revTPSS gives Al5Co4Si3 (P-43m) (remark: doubtful: it includes the strain energy of another functional's geometry) an energy relative to the composition-weighted average of CoSi2 and CoAl2 in their Fm-3m forms of -18.17 meV/atom.